r2SCAN gives an In atom (neighbours O at 2.12, 2.17, 2.20, 2.22, 2.23 and 2.29 Å; nearest metal Ga at 3.03 Å; 4.52 Å from the defect) at an O vacancy with one H 2.8 Å away (charge 0; as H on metal; the missing O was bonded to 1 Ga and 3 Zn; the metals nearest to the vacant site are Zn at 1.9 Å, In at 2.2 Å, Zn at 2.6 Å, Zn at 2.7 Å and Zn at 3.1 Å) in amorphous InGaZnO4 (cooled at 3 K/ps) (remark: a learned potential made the glass; it may ionize in a larger cell; this form is never the stable one in HSE06) a site-projected s spin magnetisation (PAW sphere) of 0.004 electrons, a p-orbital spin population in the atom's PAW sphere of 0.000 electrons and a d contribution to the atomic spin moment inside the PAW sphere of 0.000 electrons. rev-vdW-DF2 predicts that gaseous W(iPr-amd)(C3H7N)Cl3 (C3H7N has SMILES CC(C)[N-2]) (from the crystal with space group P21/c, 8 formula units per primitive cell, an ordered model of a disordered crystal) has an electric dipole moment of 5.65 D, an average tungsten–chlorine bond length of 2.359 angstrom and an average tungsten–nitrogen bond length of 2.027 angstrom.